* tetragonal Ti2PdZn (P4/mmm, no. 123): revPBE density of states within about 0.2 eV of the Fermi energy 1.043 states/eV per atom, average Fermi velocity 2.730 10⁵ m/s
* tetragonal Li2FeNiO4 (100) surface (I-4m2, no. 119), 3.9 Å thick film: PET-OMat-S (machine-learned potential) E_surf 0.63 J/m^2
* monoclinic YCI (C2/m, no. 12), atomically thin sheet, 1 monolayer: optB88-vdW work function φ 4.42 eV
* tetragonal GeCSi6 (P-42m, no. 111): GGA-PBE (remark: doubtful: it includes the strain energy of another functional's geometry) alloy formation enthalpy from the P-4m2 parent compounds GeSi3 and CSi3 61.03 meV per atom
* cubic Sc2MgO4 (Fd-3m, no. 227), neutral O vacancy, 28 atoms per supercell, pure elements as reference: r²SCAN (remark: doubtful: it includes the strain energy of another functional's geometry) defect formation energy 7.21 eV
* W (111) surface, 7.3 Å thick film: r²SCAN+rVV10 (remark: doubtful: it includes the strain energy of another functional's geometry) E_surf 4.35 J/m^2 [lab value: W (Im-3m): mean surface energy = 2.8 J/m² (solid-vapor surface)]
* orthorhombic VWN2 (100) surface (Imm2, no. 44), 5.6 Å thick film: vdW-DF-C09 work function φ 4.34 eV
* WSSe, neutral Se vacancy (site 3 of 3) in a sheet, 27 atoms per supercell: PW91 (remark: doubtful) electron affinity χ 4.40 eV
* trigonal Si3C (P3m1, no. 156), substitutional N on the C site (site 1 of 3), 16.7% N-doped: GFN1-xTB (tight binding) density of states within about 0.4 eV of the Fermi energy 0.236 states/eV per atom
* antifluorite Li2Se (111) surface, 6.9 Å thick film: PET-MAD-S 1.6 (machine-learned potential) E_surf 0.35 J/m^2
* SiSSe, substitutional Bi on the Se site in a sheet, substituted fraction x = 1/12: GGA-PBE (remark: doubtful) substitution energy 2.27 eV
* rhombohedral Co2TiSnO6 (R3, no. 146): r²SCAN+rVV10 (remark: doubtful: it includes the strain energy of another functional's geometry) enthalpy of formation -2.02 eV atom⁻¹
* cubic RbCdF3, neutral Cd vacancy, 40 atoms per supercell, pure elements as reference: GGA-PBEsol (remark: doubtful: it includes the strain energy of another functional's geometry) defect formation energy 6.45 eV
* B20 NiSi (001) surface (P213, no. 198), 4.5 Å thick film: GGA-PBEsol work function φ 4.80 eV [lab value: NiSi (Pnma): work function = 4.82 eV]
* monoclinic Sb4S3Te3 (010) surface (C2/m, no. 12), 4.1 Å thick film: LDA VBM depth below vacuum 5.08 eV
* orthorhombic ZrNiSi2 (Pmn21, no. 31): LDA (remark: doubtful: it includes the strain energy of another functional's geometry) enthalpy of formation -0.67 eV atom⁻¹
* MnCo3Si4 (R3): revPBE net spin moment 0.22 μB/atom
* rock-salt HfN (Fm-3m), (001) surface, 13.6 Å film: RPBE work function φ 1.80 eV [lab value: HfN (Fm-3m): work function = 3.7 eV]
* tetragonal CdZn2S3 (100) surface (I-4m2, no. 119), 7.9 Å thick film: PBE+rVV10L electron affinity χ 4.06 eV
* rhombohedral Sb2SeTe2 (R3m, no. 160), atomically thin sheet, N = 2 layers: r²SCAN+D3(BJ) (remark: doubtful) electron affinity χ 4.08 eV
* tetragonal Ca3BN3 (P4/mmm, no. 123): GGA-PBE (remark: doubtful: it includes the strain energy of another functional's geometry) enthalpy of formation -1.27 eV atom⁻¹
* tr6-CaSi2, substitutional Cd on the Ca site, substituted fraction x = 1/8: GGA-PBEsol (remark: doubtful: it includes the strain energy of another functional's geometry) substitution energy 2.25 eV
* MnFe2 (P-3m1), (0001) surface, 9.5 Å film: MEAM (force field) E_surf 2.08 J/m^2
* tetragonal Ta2VC3 (I4/mmm, no. 139): GGA-PBEsol volume 10.4 Å³ per atom
* wurtzite ZnSe (10-10) surface (P63mc, no. 186), 10.3 Å thick film: GGA-PBEsol VBM depth below vacuum 5.66 eV [lab value: ZnSe (F-43m): ionisation energy = 6.7 eV (sum of band gap and electron affinity)]
* Cs2BiSbO4 (C2): MACE-MPA-0+D3(BJ) (machine-learned potential) (remark: doubtful: it relaxed to a cell whose proportions differ from the given one's by over 8%) modulus of rigidity (Hill average) 12.83 GPa, VRH-averaged elastic modulus E 32.87 GPa
* orthorhombic CoNiSi4 (Pmmn, no. 59), neutral Co antisite on the Ni site, 24 atoms per supercell: GGA-PBEsol average displacement of first-nearest-neighbor atoms away from the defect site -0.022 angstrom, largest host-atom relaxation distance 0.025 angstrom
* cubic Au3Li (111) surface (Pm-3m, no. 221), 11.5 Å thick film: PW91 work function φ 4.69 eV
* tetragonal MnCo (P4/mmm, no. 123): PET-OMat-S (machine-learned potential) volume 10.7 Å³ per atom
* reidite (ZrSiO4) (I41/a, no. 88), (001)-oriented surface, 5.3 Å thick film: RPBE electron affinity χ 3.34 eV
* B1 ScN, neutral interstitial C, Sc-rich environment, 32 atoms per supercell: MACE-MPA-0 (machine-learned potential) defect formation energy 4.91 eV
* monoclinic ZrSnS4 (P2/m, no. 10), atomically thin sheet, N = 2 layers: PBE+D3(BJ) cleavage energy 0.37 J/m^2